GdHoCu2O2S2 (space group P4mm) by r²SCAN shifted to the HSE06 gap (remark: 4f levels left out) -> calculated onset above band gap 0.05 eV, onset of direct absorption at 10 per μm 3.43 eV, direct absorption at 589 nm 0.00 per μm, efficiency of an ideal solar cell 0.5 μm thick by direct absorption 7.5 %
triclinic C$_{16}$H$_{14}$Cl$_{2}$N$_{2}$O$_{2}$ (space group P$\bar{1}$, No. 2) by r²SCAN+rVV10 shifted to the HSE06 gap -> calculated onset above band gap 0.10 eV, onset of direct absorption at 10 per μm 2.76 eV, direct absorption at 589 nm 0.00 per μm, efficiency of an ideal solar cell 0.5 μm thick by direct absorption 6.6 %